DFT results

| formula | symmetry | case | theory | mean width of the phonons, as a share of their frequency, at 300 K by the Boltzmann equation in a learned potential [%] |
|---|---|---|---|---|
| Ba2AuBi | Fm-3m | temperature: 300 | Boltzmann equation in PET-MAD, on a structure that the potential relaxed and DFT didn't | 13.59 |